3R-tantalum(IV) selenide (R3m) / DFT (LDA) / D(E) averaged from about 0.2 eV below to about 0.2 eV above E_F 0.765 states/eV per atom / avg. Fermi velocity v_F 2.803 10⁵ m/s
Bi2FeO6Sc (R3), neutral Bi vacancy (site 2 of 2), simulation box of 30 atoms / DFT-PBE / average outward breathing displacement of the defect's nearest neighbours 0.204 Å / largest displacement of a host atom 0.288 Å